Simulation summary

Compound, Case, Functional, Remark, "log₁₀ of the net reaction rate per surface site (s⁻¹) at 150 °C, side reactions ignored", "log₁₀ of the net reaction rate per surface site (s⁻¹) at 250 °C, side reactions ignored", "log₁₀ of the net reaction rate per surface site (s⁻¹) at 350 °C, side reactions ignored", "log₁₀ of the net reaction rate per surface site (s⁻¹) at 450 °C, side reactions ignored"
"amorphous SiO2 dried to 1.4 free OH per nm², with strained Si atoms exposed", "reaction Mo(CO)6 → Mo(CO)5* + CO, 1.45 nm² supercell, gas pressure 10 Pa", transition-state theory on r2SCAN+rVV10, this method missed its lab check on sticking probabilities; one patch of a glass that a learned potential made; the slab has a lower form, -8.5, -6.8, -5.7, -4.9